DFT results

AmPd2Au3 [P6/mmm] was studied in r²SCAN, where its DOS at EF equals 0.67 per eV per atom.
Within r²SCAN, Nb2Rh5Si [Pbam] is found to have a DOS at EF of 0.77 per eV per atom.
Li2PtAl2 [R-3m] was studied in r²SCAN, where its DOS at EF equals 0.24 per eV per atom.
Within r²SCAN, Cr2CAs [R-3m] is found to have a DOS at EF of 0.29 per eV per atom.